Simulation summary

Formula; Symmetry; Functional; Result
chalcopyrite zinc tin nitride; -; GW (G0W0@r2SCAN); "VBM quasiparticle weight Z 0.70; QP weight at the CBM 0.73"
wurtz-stannite copper zinc silicon sulfide; -; GW (G0W0@r2SCAN); "VBM quasiparticle weight Z 0.73; QP weight at the CBM 0.79"
hexagonal La3ZnAlS7; No. 173; GW (G0W0@r2SCAN); "VBM quasiparticle weight Z 0.77; QP weight at the CBM 0.79"
AgCuInGaSe4; I-4; GW (G0W0@r2SCAN); "VBM quasiparticle weight Z 0.68; QP weight at the CBM 0.74"
monoclinic SrAg2SnSe2S2; No. 5; GW (G0W0@r2SCAN); "VBM quasiparticle weight Z 0.77; QP weight at the CBM 0.79"
tetragonal AgCuIn2Te4; No. 82; GW (G0W0@r2SCAN); "VBM quasiparticle weight Z 0.71; QP weight at the CBM 0.75"
monoclinic KAg3Se2; No. 12; GW (G0W0@r2SCAN); "VBM quasiparticle weight Z 0.72; QP weight at the CBM 0.75"
wurtzite-stannite copper zinc germanium sulfide; -; GW (G0W0@r2SCAN); "VBM quasiparticle weight Z 0.71; QP weight at the CBM 0.77"
La2SiO4(CO3); P-1; GW (G0W0@r2SCAN); "VBM quasiparticle weight Z 0.79; QP weight at the CBM 0.84"
monoclinic GaAl7N8; No. 8; GW (G0W0@r2SCAN); "VBM quasiparticle weight Z 0.80; QP weight at the CBM 0.83; bandgap calculated with spin–orbit coupling (SOC) 5.91 eV"
monoclinic Cu2MgSiSe3S; No. 8; GW (G0W0@r2SCAN); "VBM quasiparticle weight Z 0.72; QP weight at the CBM 0.79"
orthorhombic Tl2AlF5; No. 63; GW (G0W0@r2SCAN); "VBM quasiparticle weight Z 0.82; QP weight at the CBM 0.87; bandgap calculated with spin–orbit coupling (SOC) 6.79 eV"